Simulation summary

BiAl2Te4 (I4/m) | HSE | calculated lowest direct bandgap: 1.35 eV
HfV2 (I4122) | r²SCAN | ε1 at 633 nm: 3.4 | ε2 at 633 nm: 29
AcVAsO6 (P312) | HSE | calculated electronic band gap: 3.07 eV
Ti2Ni2Ag (P4/mbm) | r²SCAN | calculated electronic band gap: 0.00 eV
La2TaS6 (P21/c) | r²SCAN | ρλ along the worst axis: 92.2 ×10⁻¹⁶ Ω m²
C16H14N6O (P-1) | r2SCAN+rVV10 shifted to the HSE06 gap | index of refraction at 589 nm along a principal axis tilted 45° from a: 1.73 | refractive index at 589 nm for light polarized in a second direction, also 45° from a: 1.76 | refractive index n at 34° from [010] (λ = 589 nm): 1.85
Pt2CoGe (Fmmm) | r²SCAN | n(Ge 4p) per atom summed over filled states: 2.8 | Ge 4p-band center vs. EF (occupied states): -5.46 eV
Rb2Mn2USe6 (C2/m) | r2SCAN+rVV10 | main component Vzz of the EFG tensor at Rb: -6.96 ×10²¹ V/m² | Rb quadrupolar asymmetry parameter ηQ: 0.18 | magnitude of the Rb quadrupole coupling constant: 22.5 MHz | maximum rubidium nuclear quadrupole resonance (NQR) frequency: 11.3 MHz | main component Vzz of the EFG tensor at Mn: 0.40 ×10²¹ V/m² | Mn quadrupolar asymmetry parameter ηQ: 0.87
Mg6Pt5Cu (P2/m) | r²SCAN | bulk modulus K: 124 GPa
PdCu4Au5 (P4/mmm) | r²SCAN | CIELAB lightness L*: 84 | color coordinate a*: 1 | b* (CIELAB color): 10 | C*ab: 10
CaAgSeI (R-3m) | r2SCAN+rVV10 | me*: 0.39 m_e
Ca6N3I2Cl (P-3m1) | r²SCAN | ab-plane effective electron mass: 0.59 m_e | electron effective mass along [001]: 0.74 m_e